Gd3Ag3Si2Ge (space group P-62m, No. 189) by HSE06 => computed bandgap energy 0.00 eV
LaPtAs (space group I41md, No. 109) by BEEF-vdW (remark: without LO-TO splitting) => highest optical phonon frequency at Γ 216 cm⁻¹
L12 Pt3Ag (space group Pm-3m, No. 221) by RPA@PBEsol (remark: doubtful: it includes the strain energy of another functional's geometry) => formation energy per atom 0.02 eV atom⁻¹
AlVO3 (space group C2/m, No. 12), spins 120° spiral by LDA => DOS near EF (about ±0.4 eV) 0.549 states/eV per atom, largest local magnetic moment (spin contribution) 1.156 Bohr magnetons, E − E(FM start) 45.22 meV per V atom
AlSr2NbO6 (space group P4/mmm, No. 123), P4/mmm order with 33% unlike pairs by SevenNet-l3i5 (machine-learned potential) => volume per atom 12.5 Å³/atom
CuIn2S4 (space group P63mc, No. 186) by r2SCAN+rVV10 => DOS near EF (about ±0.4 eV) 0.406 states/eV per atom, spin polarization near EF -24.55 %, largest local magnetic moment (spin contribution) 0.135 Bohr magnetons
BaOsFeO6 (space group P312, No. 149) by MS-B86bl => total magnetic moment per atom 0.22 μB per atom
Sr2Mg2SiSn (space group P21/m) by LDA => computed bandgap energy 0.00 eV
K2GeBr4 (space group I4/mmm) by PET-MAD-S 1.6 (machine-learned potential) => Hill shear modulus 8.81 GPa, isotropic Young's modulus in the Voigt–Reuss–Hill (VRH) scheme 22.87 GPa, elastic modulus C11 43.95 GPa, elastic modulus C12 5.13 GPa, elastic modulus C13 9.12 GPa, elastic modulus C33 35.83 GPa
Na2Bi2O2SSe (space group Cm) by vdW-DF-cx (remark: doubtful: it includes the strain energy of another functional's geometry) => E − E(P4mm ordering) 9.326 meV per atom
Mn2FePtPd2 (space group P4mm, No. 99), +3% uniaxial strain along [110], other dimensions held by r2SCAN (remark: not the ground state) => total magnetic moment per atom 2.14 μB per atom
SrCoCdGa2 (space group P4/mmm, No. 123), on the lattice of SrCoZnGa2 by TM => DOS near EF (about ±0.2 eV) 0.693 states/eV per atom, spin polarization near EF -2.22 %, largest local magnetic moment (spin contribution) 0.138 Bohr magnetons
Pb4CdTe5 (space group C2/m), at 3 GPa by GFN1-xTB (tight binding) => volume per atom 28.9 Å³/atom
ScAgZn6 (space group P4/mmm) by SevenNet-0 (machine-learned potential) (remark: doubtful: it relaxed to a cell whose proportions differ from the given one's by over 8%) => elastic modulus C44 11.91 GPa, ν_VRH 0.433, longitudinal sound velocity vl (polycrystalline) 3.709 km s⁻¹, aggregate shear-wave velocity VS 1.279 km s⁻¹, Debye temperature ΘD from the average sound velocity 171.1 K
Ru2Co2Ni3 (space group Cmmm, No. 65), on the lattice of Fe2Co2Ni3 by r2SCAN => average nearest-neighbor distance 2.354 Å, average distance from the Ru site to its 12 nearest neighbors 2.532 Å
CeLi2In (space group P4/mmm), P4/mmm order with 33% unlike pairs by PET-OMat-S (machine-learned potential) => E − E(Fm-3m ordering) 176.2 meV per atom
V2MoO8 (space group Cmm2, No. 35) by PBEsol+U => computed Eg (direct) 1.676 eV
ordered Mg0.5Zn0.5TeO4 (space group P2, No. 3) by PBEsol (remark: doubtful) => computed bandgap energy 1.27 eV
Sc2AuGa3 (space group P3m1, No. 156), +1.8% shear strain between [0001] and [11-20] by WC => computed bandgap energy 0.00 eV
K4CdCl6 (space group R-3c, No. 167), +3% biaxial strain in the (0001) plane, other dimensions held by HSE06 => computed Eg (direct) 5.462 eV, E(ε) − E(0) 4.964 meV per atom, average in-plane stress (tensile positive) 0.978 GPa
ordered Ta0.5Nb0.5N (space group Imm2, No. 44), -2% biaxial strain in the (001) plane by SCAN => effective mass of electrons 0.42 m0
NpAu2Ge2 (space group I4/mmm), +0.75% uniaxial strain along [100] by AM05 (remark: not the ground state) => DOS near EF (about ±0.2 eV) 2.240 states/eV per atom, spin polarization near EF 88.26 %, largest local magnetic moment (spin contribution) 3.887 Bohr magnetons
CrGaB2O6 (space group R-3), +2.25% uniaxial strain along [0001], other dimensions held by PBEsol (remark: doubtful) => effective mass of electrons 4.32 m0
Ag2Cr3NbS8 (space group R-3m), spins up-up-down by HSE06 => largest local magnetic moment (spin contribution) 2.974 Bohr magnetons, E − E(FM start) 36.45 meV per Cr atom
Tl2CuNiCl6 (space group P-3m1, No. 164) by WC (remark: doubtful: it includes the strain energy of another functional's geometry) => formation energy per atom -0.73 eV atom⁻¹
TaW3Cu2 (space group Cmmm, No. 65), +3% uniaxial strain along [010] by optB88-vdW => volume per atom 15.4 Å³/atom
UTcC2 (space group Pnma, No. 62), +3% shear strain between [001] and [100] by HSE06 => DOS near EF (about ±0.4 eV) 0.645 states/eV per atom, E(ε) − E(0) 2.779 meV per atom, shearing stress (τ) 2.743 GPa
ordered Sr2InZn3Sn1.5Ge2.5 (space group Fmm2, No. 42), +1.5% biaxial strain in the (001) plane by PBEsol => DOS near EF (about ±0.4 eV) 0.236 states/eV per atom, E(ε) − E(0) 3.506 meV per atom, average in-plane stress (tensile positive) 1.514 GPa
Sc2MnNi3 (space group Cmmm, No. 65), +0.8% uniaxial strain along [001] by PBEsol => computed bandgap energy 0.00 eV
Ga4Al3Sb2As5 (space group Imm2, No. 44) by r2SCAN => computed Eg (direct) 0.754 eV
Zr5TaRu8Ga2 (space group P2/m, No. 10), +2.4% biaxial strain in the (100) plane by r2SCAN => volume per atom 16.6 Å³/atom
RhCu7 (space group Fm-3m) by HSE06 => volume per atom 12.2 Å³/atom